Simulation summary

amorphous Si3N4 with 4.3 NH2 and 4.3 NH per nm², benzenethiol adsorbed, 1.16 nm² cell, gas at 10 Pa | transition-state theory on r2SCAN+rVV10 (remark: not checked against measurements; one patch of a glass that a learned potential made; the slab has a lower form) | log10(θ) at adsorption-desorption equilibrium for the intact molecule, 250 °C, reactions ignored: -6.0
OH-terminated amorphous HfO2 (6.7 OH nm⁻²), dichlorobis(cyclopentadienyl)hafnium adsorbed on a full inhibitor layer of aniline (bound by aniline + OH* → C6H6N* + H2O; 4.2 per nm²), less one molecule per cell,, surface cell area 1.19 nm², p = 10 Pa | transition-state theory on r2SCAN+rVV10 (remark: not checked against measurements; one patch of a glass that a learned potential made; with estimated vibrations) | log10(θ) at adsorption-desorption equilibrium for the intact molecule, 250 °C, reactions ignored: -5.9